Calculated properties

According to DFT-HSE06, neutral Ga_i in As2GaIn5N4 (Cm) (24-atom host supercell, chemical potentials taken from the elemental phases) (remark: doubtful: it includes the strain energy of another functional's geometry) has an E_f of 2.83 eV.